a-InGaZnO4 (low density, 5.53 g/cc), O atom (neighbours In at 2.07 Å (which has 6 O), In at 2.10 Å (5 O), In at 2.12 Å (5 O); 2.43 Å from the defect) at an O vacancy (charge +2; the missing O was bonded to 2 In, 1 Ga and 1 Zn; nearest metals Zn at 2.2 Å, In at 2.5 Å, In at 2.6 Å, Ga at 3.0 Å and Ga at 3.3 Å), 1 eV broadening, energy scale calibrated to ZnO's measured peak by r2SCAN with half a core hole (remark: not checked against measurements; a learned potential made the glass; includes a lasting rearrangement of the glass) -> oxygen K-edge photoabsorption cross section at peak 1 of 3 0.91 Mb, O K-edge absorption cross section at the 2nd of 3 peaks 1.02 Mb, O K-edge XANES peak cross-section (peak 3 of 3) 0.35 Mb